Calculated properties

Compound  Space group  System  Theory  Remark  Energy of formation [eV per atom]  experiment
Ni7LiCu4  Pmm2  -  hybrid DFT (HSE06)  doubtful: it includes the strain energy of another functional's geometry  0.00  -
HfTiNi₈  P4/m, No. 83  -  SevenNet-l3i5 (machine-learned potential)  -  -0.40  -
LaScO₃  P6̄m2, No. 187  -  DFT (r2SCAN)  -  -3.44  -
MnS₂  P6₃mc, No. 186  two-dimensional structure, 1 monolayer  DFT (LDA)  doubtful: it includes the strain energy of another functional's geometry  -0.56  -
Ag₂Au₆Al  Immm, No. 71  -  PET-OMAD-S (machine-learned potential)  -  -0.13  -
NbWSe4  Pmma  -  PET-OMat-S (machine-learned potential)  doubtful: it includes the strain energy of another functional's geometry  -0.70  -
Sc₂BiSbSe₆  Cm, No. 8  -  rev-vdW-DF2  doubtful: it includes the strain energy of another functional's geometry  -1.00  -
Sr₂CuAsO  P2₁/m, No. 11  -  r²SCAN+rVV10  -  -1.66  -
Ca₆NiRhCu₂  Pm, No. 6  -  DFT (r2SCAN)  -  -0.13  -
Sr₃MnNi₂O₉  P3̄m1, No. 164  -  DFT (r2SCAN)  -  -2.02  -
HgZn₃S₄  Amm2, No. 38  -  vdW-DF3-opt1  -  -0.70  -
CsInF₃  R3̄, No. 148  -  SevenNet-l3i5 (machine-learned potential)  -  -2.57  -
Ca2HfZr3Ir4  C222  -  DFT-PBEsol  -  -0.67  -
Sc₂SbBi  P6₃/mmc, No. 194  -  hybrid DFT (HSE06)  -  -1.02  -
SnSi  P21  -  mBEEF  doubtful: it includes the strain energy of another functional's geometry  0.34  -
Ni₂HfGe₂  I4/mmm, No. 139  -  r²SCAN+rVV10  -  -0.50  -
FeGa₄In  I4/mcm, No. 140  -  DFT-PBEsol  -  -0.03  -
Ba₅Sr₄  I4/mmm, No. 139  -  r²SCAN+SOC  doubtful: it includes the strain energy of another functional's geometry  0.01  -
SiO₂  C2/m, No. 12  -  DFT (r2SCAN)  -  -3.00  SiO2 (phase not stated): formation enthalpy = -911 kJ/mol
Pd₈AuIn₂  C2/m, No. 12  -  hybrid DFT (HSE06)  doubtful: it includes the strain energy of another functional's geometry  -0.47  -
ReGa₃  P4₂/mnm, No. 136  -  DFT (r2SCAN)  doubtful: it includes the strain energy of another functional's geometry  -0.12  -
La2AlSi  P21/m  -  hybrid DFT (HSE06)  doubtful: it includes the strain energy of another functional's geometry  -0.69  -
MnCo₅Ga₂  I4/mmm, No. 139  -  DFT (r2SCAN)  -  -0.16  -
ScZrGa₄  Imm2, No. 44  -  DFT-PBEsol  -  -0.63  -